Pt(111) on top of MgTe(11-20)
functional: r2SCAN+rVV10 with HSE06 band edges
remark: this method failed a lab check: a barrier's change between two metals on one substrate
n-type barrier height: 1.35 eV
p-type barrier height: 1.77 eV